Simulation summary

Formula; Space group; Case; Theory; Remark; Average electron effective mass [mₑ]; experiment
NaBiTeSe; P3m1, No. 156; (1,1) superlattice; r2SCAN meta-GGA; -; 0.51; -
Y₂ScInN₄; R-3m, No. 166; (1,1) superlattice; DFT-LDA; -; 0.39; -
AlSb; -; -; mBJ; doubtful; 0.20; electron mass = 0.39 m_e (300 K)
ZrSnSe₂S₂; P3m1, No. 156; (2,2) superlattice; PBE+D3(BJ); -; 0.50; -
MnFeS₂O₈; C2/m, No. 12; (1,1) superlattice; PBE+U; doubtful; 7.18; -
HfCl₄; P2/c, No. 13; -; r2SCAN+D3(BJ); -; 2.54; -
orthorhombic CaCl2; Pnnm; -; r2SCAN meta-GGA; -; 0.91; -
NaLiTa₂O₆; R3, No. 146; -; DFT-LDA; doubtful; 0.87; -
CaMg₂Sb₂; P-3m1, No. 164; -; DFT (PBE); -; 0.30; -
ScY₂GaN₄; R-3m, No. 166; -; AM05; -; 0.30; -
PtAs₂; C2/c, No. 15; -; DFT (PBEsol); doubtful: the k-points may have missed a band edge, or a crossing of bands; 0.29; -
InGaAl₂P₄; Pm, No. 6; (1,1) superlattice; DFT (PBEsol); doubtful; 0.37; -
ZnCdC2O6; R32; 2 + 2 superlattice; rVV10; -; 0.71; -
ZnCdSeTe; P-4m2, No. 115; (4,4) superlattice; DFT (PBEsol); -; 0.06; -
Cd₂SSe; P3m1, No. 156; -; DFT (PBEsol); -; 0.08; -
Mg₃O₂S; P-3m1, No. 164; -; LDA (VWN); -; 0.28; -
Ca4P2O; I4/mmm; -; revPBE; -; 0.30; -
NaLiMgGeO₄; C2/m, No. 12; (2,2) superlattice; mBJ; -; 0.52; -
WMoSe₄; P-6m2, No. 187; -; GFN1-xTB (tight binding); doubtful; 1.06; -
BaCaNCl; R3m; -; DFT (PBE); -; 0.71; -
Ge₂N₂O; Cmc2₁, No. 36; -; DFT (PBE); -; 0.33; -
AlInPBr; Pm, No. 6; (2,2) superlattice; PBE+D3; -; 0.35; -
LaLuTa2O8; C2; 1 + 1 superlattice; DFT (PBE); doubtful; 1.54; -
Pb2HfZrO6; P4mm; 2 + 2 superlattice; DFT (PBE); -; 0.31; -
BaSrHfZrO₆; R-3m, No. 166; (2,2) superlattice; DFT (PBEsol); -; 0.48; -
anti-Ruddlesden–Popper Ca₄As₂O; I4/mmm, No. 139; -; DFT (PBEsol); -; 0.26; -
Hg₂MgZnS₄; P3m1, No. 156; (1,1) superlattice; DFT (PBEsol); -; 0.09; -
ZrBr2Cl2; P2; 2 + 2 superlattice; PBE+D3(BJ); doubtful; 3.08; -
WMoSeSTe2; P3m1; 2 + 2 superlattice; DFT-LDA; doubtful: the gap is so narrow that the bands may be inverted; 0.96; -
BaPbTi₂O₆; Pmc2₁, No. 26; (2,2) superlattice; DFT (PBEsol); -; 0.74; -
galena (PbS); -; -; DFT-LDA; doubtful: the gap is so narrow that the bands may be inverted; 0.12; electron mass = 0.16 m_e (300 K, n-type, 1-17e17 cm-3, apparent Faraday mass assuming spherical energy surfaces, Faraday rotation)
LaYAl2O6; R32; 1 + 1 superlattice; BLYP; -; 1.50; -